Crystal  Space group  Case  Theory  Remark  Result
ordered LuPt5As0.5P0.5  I4/mmm, #139  -  PET-MAD-S 1.6 (machine-learned potential)  -  shear sound speed (polycrystalline) 1.703 km s⁻¹; θ_D^el 224.8 K
CoNi2AgAl4  P4/mmm, #123  neutral nickel on the silver site (NiAg), 32 atoms/cell  HSE06  doubtful  net magnetic moment of the simulation cell (spin only) 6.953 μB
CoIn6  P4/mmm, #123  neutral indium vacancy (VIn) (site 2 of 3), 28 atoms/cell  r2SCAN  -  mean outward NN displacement Δr around the defect -0.119 angstrom; maximum host-atom displacement 0.287 angstrom
LaZnGe2  Cmcm  -  SevenNet-l3i5 (machine-learned potential)  -  G_Hill 15.40 GPa; VRH-averaged elastic modulus E 43.18 GPa; Hill-averaged Poisson ratio 0.402; polycrystalline longitudinal elastic wave velocity v_l 3.736 km s⁻¹; shear sound speed (polycrystalline) 1.515 km s⁻¹; θ_D^el 183.3 K